Calculated properties

## amorphous SiO2 surface at a coverage of 4.1 OH per nm², O atom (in C3H6O; bonded to C, and to Si of the surface; accepting an H bond from O) of reacted acetone (inserted into a surface Si-O bond), surface concentration Γ = 0.69 nm⁻²
r2SCAN on r2SCAN+rVV10 geometries results
remark: one small patch, and a learned potential made the glass; the surface is metastable, as it has a lower form; other products may be lower
Bader charge of O (ground state): -1.40 e
Bader charge of O (with the core hole, counting its charge): -0.80 e
adsorbate's gain of Bader electrons with the core hole (which overstates the charge transfer): 0.27

## bare α-Al2O3(0001), surface O atom (bonded to 2 Al, and to Si of the adsorbate; 0.3 Å above the adsorbate-free surface's top heavy atom) beside intact adsorbed SiH2(NHtBu)2, coverage 0.73 per nm²
r2SCAN on r2SCAN+rVV10 geometries results
remark: partly dissociated, with a bond stretched by over 18%; a bond of the surface opens
Bader charge of O (ground state): -1.66 e
Bader charge of O (with the core hole, counting its charge): -0.97 e

## m-hafnia, N(i) center, net charge +1 e
r2SCAN results
Bader charge of O (mean over 2 atoms 1.5 Å from the defect's centre): -0.95 e
Bader charge of Hf (one atom 2.2 Å from the defect's centre): 2.58 e
Bader charge of O (one atom 2.4 Å from the defect's centre): -1.26 e
Bader charge of Hf (one atom 2.4 Å from the defect's centre): 2.66 e
Bader charge of O (one atom 2.5 Å from the defect's centre): -1.28 e
Bader charge of O (one atom 2.7 Å from the defect's centre): -1.34 e

## tetragonal titanium aluminide (TiAl) [P4/mmm], O trapped at a vacancy of Ti, O with 2 Al and 3 Ti neighbors
r2SCAN results
remark: run without spin, though r2SCAN would give the crystal moments
Bader charge of O: -1.63 e
Bader volume of O: 12.6 Å³

## rhombohedral LAO [R-3c], N(O) center, charge -1, atom: O with 2 Al at 1.89 to 1.92 Å and 4 La at 2.52 to 2.84 Å, 3.8 Å from the defect
r2SCAN results
Bader charge of O (ground state): -1.55 e
change in the Bader charge of O (from the perfect crystal): 0.00 e

## monoclinic IGZO (InGaZnO4) [P2/m], Sn(In) center, Ga and Zn ordered in rows, charge +1, on the In site with 6 O at 2.17 to 2.23 Å, atom: O with 1 Zn at 2.02 Å, 1 Sn at 2.08 Å and 2 In at 2.20 to 2.21 Å, 2.1 Å from the defect
r2SCAN results
Bader charge of O (ground state): -1.28 e
change in the Bader charge of O (from the perfect crystal): 0.00 e

## hydroxylated monoclinic ZrO2(-111) surface (4.5 bridging OH/nm²), O atom (in C6H18N3O3Zr; bonded to C and O) of the adsorbed product of the step O-Zr(NMe2)3* + O3 → O-Zr(NMe2)2(NMeCH2-OOOH)* (earlier: Zr(NMe2)4 binds at O-H and loses NMe2 as HNMe2), surface concentration Γ = 0.75 nm⁻²
r2SCAN on r2SCAN+rVV10 geometries results
remark: the product may have lower forms; less sure, as electrons probably drifted into a level that the hole pulls down
Bader charge of O (with the core hole, counting its charge): -0.37 e
adsorbate's gain of Bader electrons with the core hole (which overstates the charge transfer): 0.20

## monoclinic gallium(III) oxide, Se(O) center, charge 0, on the O site with 3 Ga at 1.84 to 1.94 Å, atom: O with 3 Ga at 1.82 to 1.91 Å, 3.2 Å from the defect
r2SCAN results
Bader charge of O (ground state): -1.29 e
change in the Bader charge of O (from the perfect crystal): 0.01 e

## bare MgO(100), surface O atom (bonded to 5 Mg, and to Si of the adsorbate; 0.1 Å above the adsorbate-free surface's top heavy atom) beside reacted trisilylamine (rearranged), coverage 0.71 per nm²
r2SCAN on r2SCAN+rVV10 geometries results
remark: other products may be lower
Bader charge of O (ground state): -1.67 e
Bader charge of O (with the core hole, counting its charge): -0.97 e

## clean W(110) surface, O atom (in C5O5W; bonded to C, and to W of the surface) of the adsorbed product of the step W(CO)6 → W(CO)5* + CO*, surface concentration Γ = 0.88 nm⁻²
r2SCAN on r2SCAN+rVV10 geometries results
remark: the product may have lower forms
Bader charge of O (ground state): -1.13 e
Bader charge of O (with the core hole, counting its charge): -0.75 e
adsorbate's gain of Bader electrons with the core hole (which overstates the charge transfer): 0.87

## bare TiN(100), O atom (bonded to C and Hf, and to Ti of the surface; one of 4 alike) of intact adsorbed Hf(OMe)4, coverage 0.86 per nm²
r2SCAN on r2SCAN+rVV10 geometries results
Bader charge of O (ground state): -1.26 e

## α-SnO [P4/nmm], vacancy of O next to a vacancy of O, charge +2
r2SCAN results
remark: the vacancy's electrons may be shared out unevenly
Bader charge of O (mean over 2 atoms 4.9 Å from the defect's centre): -1.31 e
Bader charge of O (mean over 2 atoms 5.0 Å from the defect's centre): -1.31 e

## hexagonal titanium (Ti) [P6_3/mmc], diffusion of interstitial oxygen, highest-energy TS for 3D migration, O neighbors: 4 Ti
r2SCAN results
Bader charge of O: -1.39 e
Bader volume of O: 11.0 Å³

## anatase titanium dioxide [I4_1/amd], Vac(Ti)–Vac(O) complex, net charge -2 e
r2SCAN results
remark: HSE06 may give another structure
Bader charge of O (one atom 2.0 Å from the defect's centre): -1.06 e
Bader charge of O (mean over 2 atoms 2.2 Å from the defect's centre): -1.02 e
Bader charge of Ti (one atom 2.6 Å from the defect's centre): 2.26 e
Bader charge of O (one atom 2.7 Å from the defect's centre): -1.05 e
Bader charge of O (one atom 2.9 Å from the defect's centre): -1.00 e
Bader charge of O (one atom 3.1 Å from the defect's centre): -1.20 e

## GaN(10-10) (clean surface), O atom (in ClMoO2; bonded to Mo, and to Ga of the surface) of the adsorbed product of the step MoO2Cl2 → MoO2Cl* + Cl*, surface concentration Γ = 1.01 nm⁻²
r2SCAN on r2SCAN+rVV10 geometries results
remark: the product may have lower forms; less sure, as electrons probably drifted into a level that the hole pulls down
Bader charge of O (with the core hole, counting its charge): -0.66 e
adsorbate's gain of Bader electrons with the core hole (which overstates the charge transfer): 0.50

## c-indium(III) oxide, O(i)–Hf(In) complex, charge state -1, at the In site coordinated by 6 O at 2.13–2.23 Å
r2SCAN results
Bader charge of O (one atom 3.3 Å from the defect's centre): -1.31 e
Bader charge of O (mean over 2 atoms 3.4 Å from the defect's centre): -1.28 e
Bader charge of In (one atom 3.5 Å from the defect's centre): 1.93 e
Bader charge of O (one atom 3.6 Å from the defect's centre): -1.29 e